Simulation summary

With r2SCAN+rVV10, we obtain for TaZrCrRu (space group P4mm) (on the lattice of TaNbCrRu) a density of states within about 0.2 eV of the Fermi level of 0.506 states/eV per atom, a mean Fermi velocity of 5.060 10⁵ m/s, a spin polarisation near the Fermi level of -50.33 % and a largest spin moment on one atom of 1.065 μB. With DFT-r2SCAN, we obtain for orthorhombic TaW3B4 (space group Pmm2, orthorhombic) a density of states within about 0.2 eV of the Fermi level of 0.338 states/eV per atom.